DFT results

## YSc2In2N5 in No. 160, -0.75% [1-100] uniaxial strain
SevenNet-l3i5+D3(BJ) (machine-learned potential) results
energy relative to the unstrained cell: 0.585 meV/atom
uniaxial stress, positive in tension: -2.010 GPa